Computed values

The reaction Hf* + F* + Sn(acac)2(g) → Hf(acac)* + SnF(acac)(g) at a top Hf atom (originally bonded to 6 F) on a-HfOF2 (surface unit cell of 1.39 nm²) was studied in HSE06-D3(BJ)//r2SCAN+rVV10 (remark: not checked against measurements; one site of one small amorphous model), where its reaction energy of the ligand's uptake equals -0.89 eV.

Within RPBE at r2SCAN's lattice, the beryllium–oxygen complex (Be_{Si}–O_{i}) in 4H-SiC (4H host, defect with charge -1 and Cs point-group symmetry) is found to have a bond length O-C (at the defect) of 1.367 Å and a bond length Be-O (at the defect) of 1.771 Å.

Within HSE06 hybrid DFT, the gallium–gallium complex (Ga_{Si}–Ga_{Si}) in Si (M_tot = 1 μ_B at q = -1, M_tot = 0 μ_B at q = -2) (remark: the pair isn't bound at some charges; such values missed their lab check) is found to have a relaxation energy (charge -1, from the geometry of charge -2) of 0.20 eV, a Huang Rhys factor (charge -1, from the geometry of charge -2) of 8.7, an effective phonon energy (charge -1, along the -1/-2 configuration coordinate) of 23 meV, a relaxation energy (charge -2, from the geometry of charge -1) of 0.24 eV, a Huang Rhys factor (charge -2, from the geometry of charge -1) of 8.2 and an effective phonon energy (charge -2, along the -1/-2 configuration coordinate) of 29 meV.

Within r2SCAN on HSE06 geometries, Cd on Hf's site in monoclinic HfO2 (P21/c) (charge -1, spin 1/2, about C1 symmetry, nucleus: Hf with 7 O at 1.98 to 2.31 Å, 4.69 Å from the atom with the most spin) (remark: this charge is never the stable one) is found to have a net spin on the atom (in its Voronoi cell) of 0.002 electrons.

Within GGA-PBEsol, antipolar orthorhombic (Pbca) HfO2 with Y on 12.5% of the cation sites and Mo on 6.25% of the cation sites (stress-free, one quasi-random Hf26Y4Mo2O64 cell) (remark: not checked against measurements) is found to have a shortest edge of the pseudocubic cell of 5.026 Å, a middle edge of the pseudocubic cell of 5.075 Å and a longest edge of the pseudocubic cell of 5.241 Å.

The Si-O pair (Si on Al's site and interstitial O) in RuAl (Pm-3m) (CsCl type structure, 108-site supercell, 3.36 Å apart, sharing no host neighbours, O beside 2 Al) was studied in RPBE on rescaled r2SCAN geometries (remark: not checked against measurements), where its binding energy (positive if they attract) equals -0.059 eV.

Within DD-r2SCAN + one-dimensional multiphonon theory with HSE06 coupling, the aluminum–nitrogen complex (Al_{Ge}–N_{Ge}) in Ge (M_tot = 1 μ_B at q = -1, M_tot = 0 μ_B at q = -2) (remark: one charge is never the lowest (negative U); the carrier changes its orbital on the way; from an extrapolated curve; other routes probably dominate; such values missed their lab check badly, and real capture can be far faster) is found to have a direct multiphonon capture cross-section at 300 K (hole capture at charge -2) of 7.8e-15 cm².

Within r2SCAN-D4/SMD//B3LYP-D4, the aqueous GeH(SiH3)F-SiH3 + OH⁻ reaction (Ge–Si cleavage, SiGe cluster model) (3 added explicit waters, c(etchant) = 1 mol/L, along the associative path) (remark: this method missed its lab check; ωB97M-V's barriers for Ge and SiGe are far above those from measured etch rates) is found to have a Gibbs energy barrier at 25 °C (largest rise from the reactants or any minimum reached first) of 110.2 kJ/mol and a log10 of the Eyring rate per bond in s⁻¹ (25 °C, 1 mol/L of etchant) of -6.5.

Within optB88-vdW//rev-vdW-DF2, H2O adsorbed on Mo(321) precovered with 10.8 F per nm² (1.11 nm² cell) (remark: the same calculation in rev-vdW-DF2 missed its lab check on clean surfaces) is found to have an adsorption energy (negative if bound) of -0.49 eV.

Within r2SCAN meta-GGA, an O atom (bonded to 1 In and 3 Zn; 2.93 Å from the defect) at interstitial H (charge -1; as a hydroxyl; nearest metals Zn at 2.7 Å, In at 2.7 Å, Zn at 2.8 Å, Zn at 3.1 Å and Zn at 3.1 Å) in amorphous In-Zn oxide (In:Zn = 1:2) (remark: such values missed their lab check; a learned potential made the glass; it may ionize in a larger cell; metals trap two of the electrons, and in HSE06 such forms are almost never as stable as charge +1; includes a lasting rearrangement of the glass) is found to have a quadrupole coupling C_Q of ¹⁷O of 2.00 MHz and a field-gradient asymmetry η of 0.23.

Zirconium replacing boron (Zr_{B}) in zinc-blende BN (neutral charge state, 1 unpaired electron, defect concentration 1 × 10²⁰ cm⁻³) was studied in HSE06 (partly with r2SCAN force constants) + T-matrix and Boltzmann transport (remark: the same calculation in r2SCAN missed its lab check; leaves out scattering by the defect's spin or reorientation; from a small supercell, whose images affect the defect strongly; the force constants are rough), where its mean phonon-defect scattering rate from the mass change alone (3 THz) equals 1.2 ns⁻¹, its mean phonon-defect scattering rate from the mass change alone (4 THz) equals 5.2 ns⁻¹, its mean phonon-defect scattering rate from the mass change alone (6 THz) equals 96 ns⁻¹, its mean phonon-defect scattering rate from the mass change alone (8 THz) equals 620 ns⁻¹, its mean phonon-defect scattering rate from the mass change alone (12 THz) equals 86 ns⁻¹ and its mean phonon-defect scattering rate from the mass change alone (16 THz) equals 62 ns⁻¹.

Within DD-PBE0 on HSE06 geometries, the scandium–vacancy complex (Sc_{Al}–V_{N}) in AlN (charge -2, spin 1/2, about C1 symmetry, nucleus: Al with 3 N at 1.93 to 1.96 Å, 2.77 Å from the atom with the most spin) is found to have a quadrupole coupling eQVzz/h of ²⁷Al of -9.25 MHz and a net spin on the atom (in its Voronoi cell) of 0.062 electrons.

Within HSE06 on r2SCAN geometries, an In atom (neighbours O at 2.05, 2.10, 2.12, 2.19 and 2.28 Å; nearest metal Ga at 3.05 Å; 2.29 Å from the defect) at an O vacancy with one H 3.7 Å away (charge 0; as H on metal; the missing O was bonded to 3 Ga; the metals nearest to the vacant site are Ga at 1.7 Å, In at 2.2 Å, In at 2.3 Å, In at 3.0 Å and Ga at 3.4 Å) in amorphous In-Ga-O with In:Ga = 1:2 (remark: a learned potential made the glass; this form is never the stable one in HSE06) is found to have a net s spin on the atom (in its PAW sphere) of 0.007 electrons, a net p spin on the atom (in its PAW sphere) of 0.006 electrons and a net d spin on the atom (in its PAW sphere) of 0.005 electrons.

Manganese replacing aluminum (Mn_{Al}) in sapphire (Al2O3) (M_tot = 4 μ_B at q = 0, M_tot = 5 μ_B at q = -1) was studied in DD-r2SCAN (remark: from an extrapolated curve; such barriers missed their lab check, and real ones can be far lower), where its classical capture barrier from the configuration-coordinate curves (hole capture at charge -1) equals 1.25 eV.

Chromium replacing germanium (Cr_{Ge}) in rutile GeO2 (P42/mnm) (charge -1, spin 3/2, about D2h symmetry, nucleus: O with 3 Ge at 1.86 to 1.92 Å, 3.46 Å from the atom with the most spin, mean of 4 alike) was studied in DD-PBE0 on HSE06 geometries, where its isotropic ¹⁷O hyperfine coupling a equals -0.99 MHz, its axial ¹⁷O hyperfine coupling b (A∥ = a + 2b) equals -0.26 MHz, its quadrupole coupling eQVzz/h of ¹⁷O equals 7.94 MHz and its net spin on the atom (in its Voronoi cell) equals 0.002 electrons.

Within ωB97M(2) with measured sublimation enthalpies and rev-vdW-DF2's formation energy of the solid, the reaction MoH2Cp2(g) + 2 SiH4(g) → MoSi2(s) + 10/3 CH3CCH(g) + 10/3 H2(g) (remark: the same calculation in ωB97M-V missed its lab check) is found to have a reaction enthalpy at 298 K of 2.14 eV.